Simulation summary

Ta6RhNi (Pm-3)
functional: DFT-r2SCAN
bulk modulus B: 226 GPa

Sc10Sb3As5Se2 (Pm, #6)
functional: PET-OMAD-S (machine-learned potential)
bulk modulus B: 80 GPa

BaSrAu4 (Immm)
functional: DFT-PBEsol
bulk modulus B: 56 GPa

HgZn3Se3Te (Pm, #6)
functional: DFT-PBEsol
bulk modulus B: 56 GPa

IrCoGe4 (P4/mmm, #123)
functional: DFT-PBEsol
bulk modulus B: 147 GPa

ZnGa2S2Se2 (P1)
functional: DFT-r2SCAN
bulk modulus B: 49 GPa

Y2Fe2In (P2/m, #10)
functional: DFT-PBEsol
bulk modulus B: 88 GPa

NaNi2In2 (P-1, #2)
functional: DFT-r2SCAN
bulk modulus B: 59 GPa

CoPd4Al5 (P4/mmm, #123)
functional: MACE-MPA-0 (machine-learned potential)
bulk modulus B: 160 GPa

FeCo4 (P-3m1, #164)
functional: EAM (force field)
bulk modulus B: 175 GPa

HfPdGe (Pnma)
functional: DFT-PBEsol
bulk modulus B: 173 GPa

Ru11Rh3 (P3m1, #156)
functional: DFT-PBEsol
bulk modulus B: 335 GPa

ZrO2 (zirconium dioxide) (Pbcn, #60)
functional: rigid-ion Morse (force field)
bulk modulus B: 247 GPa
expt.: ZrO2 (phase not stated): bulk modulus = 212 GPa

V6CrGa (Pm-3, #200)
functional: MACE-MPA-0 (machine-learned potential)
bulk modulus B: 119 GPa

YScCu (I4mm, #107)
functional: DFT-PBEsol
bulk modulus B: 65 GPa

Rh2NiGa3 (P4/mmm, #123)
functional: DFT-PBEsol
bulk modulus B: 195 GPa

InAl2GaP3As (Pm)
functional: GFN1-xTB (tight binding)
bulk modulus B: 69 GPa

Pb8Sn2Se6Te3S (Pm, #6)
functional: PET-OMAD-S (machine-learned potential)
bulk modulus B: 47 GPa

LaScNi2Sn2 (P-3m1, #164)
functional: DFT-HSE06
bulk modulus B: 92 GPa

B3 beryllium telluride
functional: DFT-r2SCAN
bulk modulus B: 59 GPa
expt.: bulk modulus = 66.8 GPa

YTiSi2O7 (C2)
functional: DFT-PBEsol
bulk modulus B: 153 GPa

Y2Mn2Ga2B (C2/m)
functional: MACE-MPA-0 (machine-learned potential)
bulk modulus B: 73 GPa

MgCdHgTe3 (Cm)
functional: DFT-PBEsol
bulk modulus B: 39 GPa

ScCuSe2 (P3m1, #156)
functional: DFT-PBEsol
bulk modulus B: 80 GPa